Within r²SCAN+rVV10, In2Ti2O7 [Fd-3m] is found to have a volumetric mass density of 5.95 g/cm³, an energy relative to the most stable decomposition products of 105 meV per atom and an energy of cohesion of 5.80 eV atom⁻¹.
Within HSE06 hybrid DFT, rhombohedral Al16BiO48Sb15 [R3] is found to have a calculated energy band gap of 3.9 eV.
Y4MgGa12 [Im-3m] was studied in r²SCAN+rVV10, where its orientationally averaged coefficient of linear thermal expansion αL at 300 K from fully quasiharmonic r²SCAN calculations equals 16.8 ×10⁻⁶ K⁻¹ and its percentage of the positive CTE contribution offset by negative-Grüneisen modes at 300 K (r2SCAN) equals 0.00 %.
hexagonal SmCuGe (samarium copper germanide) [P63/mmc] was studied in r2SCAN meta-GGA, where its bulk modulus K equals 93 GPa.
BaSrMo2O6 [Fm-3m] was studied in r2SCAN meta-GGA, where its elongation of the Wulff shape equals 1, its flatness of the Wulff construction equals 1, its weighted surface energy of the Wulff shape equals 1.407 J/m^2, its E_form (5 nm NP) equals -2.494 eV atom⁻¹ and its degree of sphericity of the equilibrium crystal habit equals 0.98.
rock-salt strontium telluride was studied in r²SCAN+rVV10, where its modulus of rigidity (G) equals 23 GPa and its Young's modulus equals 58 GPa.
tetragonal GeTe4Zn2 [I-4] was studied in r²SCAN+rVV10, where its enthalpy of formation equals -0.3 eV atom⁻¹.
Ba4Nb14O23 [Cmmm] was studied in r2SCAN meta-GGA, where its bulk modulus K equals 181 GPa.
Within RPBE, the (110) face of famatinite Cu3S4Sb is found to have a surface formation energy of 0.1 J/m^2.
monoclinic La4Bi3Se (lanthanum bismuth selenide) [P2/c] was studied in r²SCAN+rVV10, where its net magnetic moment μ equals 0.0 μB/atom.
Ruddlesden–Popper Ba3O7Zr2 was studied in the study of doping limits (r²SCAN, against HSE06's band edges), where its EC − EF at the n-type doping limit equals -0.41 eV and its E_pin(p-type) − E_VBM equals 1.01 eV.
triclinic Ca5FeO18Si6 [P-1] was studied in r2SCAN meta-GGA, where its volumetric mass density equals 3.08 g/cm³, its energy relative to the most stable decomposition products equals 12 meV per atom and its energy of cohesion equals 6.26 eV atom⁻¹.
Within a learned potential, on slabs that it relaxed and DFT didn't, hexagonal Zr2IrAl3 intermetallic [P63/mmc] is found to have a Wulff-averaged surface energy from slabs optimized by a machine learning interatomic potential without DFT relaxation of 2.126 J/m^2, a surface area share of the dominant form in the equilibrium morphology (slabs relaxed by ML potential, not DFT) of 24 %, a Wulff shape flatness (MLIP-relaxed slabs, no DFT relaxation) of 1, a Wulff shape elongation (MLIP-relaxed slabs, no DFT relaxation) of 1.14 and a sphericity Ψ of the Wulff construction from slabs optimized with a machine-learned interatomic potential and not with DFT of 0.97.
Within the study of adsorption in HSE06+D4 (starting from r²SCAN+rVV10's structures), the (010) face of orthorhombic Al2MgN4Si [Pmn21] is found to have an adsorption energy ΔE_O calculated with HSE06+D4 of 1.52 eV, an adsorption energy ΔE_S calculated with HSE06+D4 of -0.73 eV and a ΔE_O* − ΔE_S* at the HSE06-D4 level of 2.242 eV.
Within r2SCAN meta-GGA, tetragonal CaNbN2 (calcium niobium nitride) [I41/amd] is found to have a net magnetic moment μ of 0.0 μB/atom.
A15 Nb3Os [Pm-3n] (face: (1 0 0)) was studied in r2SCAN meta-GGA, where its E_surf of the energetically most favourable (100) termination equals 2.77 J/m^2 and its WF of the (100) termination with the lowest surface energy equals 3.76 eV.